{"formula": "bare cubic TaN(100), distorted", "case": "reaction aniline → NHPh* + H* (by N-H scission, on the surface's metal atoms), 1.54 nm² cell", "xc": "rev-vdW-DF2//r2SCAN+rVV10", "remark": "not checked against measurements; a structure isn't fully relaxed; its electronic state is in doubt; the ideal slab's distortion is peculiar to this cell", "reaction energy from the separated reactants to the adsorbed products [eV]": -2.10}
{"formula": "a-SiO₂ with a surface OH coverage of 4.1 per nm²", "case": "reaction [C6H5O]* + MoO2Cl2 → Cl* + [C6H5O]MoO2Cl at a full inhibitor layer of phenol (bound by phenol + OH* → C6H5O* + H2O; 4.1 per nm²), surface cell area 1.45 nm², p = 10 Pa", "xc": "transition-state theory on rev-vdW-DF2//r2SCAN+rVV10", "remark": "not checked against measurements; one patch of a glass that a learned potential made; the slab has a lower form; with estimated vibrations", "Arrhenius activation energy of the surface reaction starting from the adsorbed state at 400 °C [eV]": 2.18, "lg(k/s⁻¹) for the reaction starting from the adsorbed state, 400 °C": -4.0, "decadic logarithm of the reverse reaction rate constant, k in s⁻¹, at 400 °C": 3.7, "log10 γ (γ = reaction probability per collision) at 400 °C": -18.6}
{"formula": "clean W(110) surface", "case": "reaction Hf(NMe2)4 → C8H23HfN4* + H* (by C-H scission; Hf(NMe2)4 = tetrakis(dimethylamido)hafnium) at a full inhibitor layer of CF3C2H4SH (bound by CF3C2H4SH → C3H4SF3* + ½ H2; 6.1 per nm²), less one molecule per cell,, in-plane cell area 1.48 nm²", "xc": "r2SCAN+rVV10", "remark": "the reference layer relaxed to a lower form", "TS bond length of the reacting C–H pair [Å]": 1.68, "TS bond length of the reacting H–W pair [Å]": 2.19, "TS bond length of the reacting C–W pair [Å]": 3.78}
{"formula": "clean Cu(111) surface", "case": "reaction [C4H9S]* + HfCp(OMe)3 → OMe* + [C4H9S]Hf(C5H5)(OMe)2 (HfCp(OMe)3 = (cyclopentadienyl)trimethoxohafnium) at a full inhibitor layer of butanethiol (bound by BuSH → C4H9S* + ½ H2; 6.1 per nm²), less one molecule per cell,, in-plane cell area 1.48 nm²", "xc": "optB88-vdW//r2SCAN+rVV10", "remark": "not checked against measurements", "reaction energy from the separated reactants to the separated products [eV]": 1.69}
{"formula": "clean Mo(110) surface", "case": "MoCl5 adsorbed on a full inhibitor layer of FC6H4NH2 (bound by FC6H4NH2 → C6H5NF* + ½ H2; 2.6 per nm²), in-plane cell area 1.54 nm²", "xc": "rev-vdW-DF2//r2SCAN+rVV10", "remark": "not checked against measurements; the adsorbed precursor is ionized, so this holds only at about one per cell", "molecular adsorption energy, E(surface + molecule) − E(surface) − E(molecule) [eV]": -1.51}
{"formula": "bare TiN(100) surface", "case": "reaction [C4H3S]* + Mo(CO)6 → [C4H3S]Mo(CO)5* + CO at a full inhibitor layer of thiophene (bound by thiophene → C4H3S* + ½ H2; 3.9 per nm²), less one molecule per cell,, surface cell area 1.78 nm², p = 10 Pa", "xc": "transition-state theory on optB88-vdW//r2SCAN+rVV10", "remark": "not checked against measurements; from a constrained structure, not a true saddle; with estimated vibrations", "log10 of the site-normalized net reaction rate in s⁻¹ at 150 °C, with competing channels neglected": -10.6, "log10 of the site-normalized net reaction rate in s⁻¹ at 250 °C, with competing channels neglected": -9.0, "log10 of the site-normalized net reaction rate in s⁻¹ at 350 °C, with competing channels neglected": -7.8}
{"formula": "hydroxylated (0001) surface of wurtzite ZnO with 5.6 bridging OH groups per nm²", "case": "MoCl5 adsorbed on a full inhibitor layer of (dimethylamino)trimethylsilane (bound by SiMe3(NMe2) + H* → SiC3H9* + C2H7N; 2.8 per nm²), less one molecule per cell,, in-plane cell area 1.44 nm²", "xc": "rev-vdW-DF2//r2SCAN+rVV10", "remark": "not checked against measurements; includes a rearrangement of the surface; the polar slab has an unscreened field", "molecular adsorption energy, E(surface + molecule) − E(surface) − E(molecule) [eV]": -3.52}
{"formula": "amorphous WO₃ surface bearing 4.1 OH groups per square nanometer, a model of the native oxide on W metal", "case": "HfCl4 adsorbed on a full inhibitor layer of trimethoxy(propyl)silane (bound by Si(nPr)(OMe)3 + H* → SiC5H13O2* + CH4O; 2.0 per nm²), in-plane cell area 1.46 nm²", "xc": "HSE06-D3(BJ)//r2SCAN+rVV10", "remark": "not checked against measurements; one patch of a glass that a learned potential made", "molecular adsorption energy, E(surface + molecule) − E(surface) − E(molecule) [eV]": -0.98}